Calculated properties

H2O2 adsorbed on bare α-Al2O3(0001), coverage 0.73 per nm², intact
functional: r2SCAN+rVV10
shortest bond from adsorbate O to surface Al: 1.93 Å
shortest H···O hydrogen-bond distance in O-H···O, adsorbate as donor: 1.72 Å
largest change in oxygen-hydrogen bond length on adsorption: 0.038 Å
largest change in d(O–O) from the free to the adsorbed molecule: 0.006 Å